Calculated properties

Task: estimate the HISS result for $\mathrm{Na_{C}}$ in cubic diamond (carbon) (total magnetization (μB): 3 for q = 0, 2 for q = -1) (remark: the spin is unsure).
Answer: configuration-coordinate difference ΔQ between the q = 0 and q = -1 equilibrium geometries 1.23 amu^½ Å and maximum ionic displacement between the 0 and -1 charge states 0.22 angstrom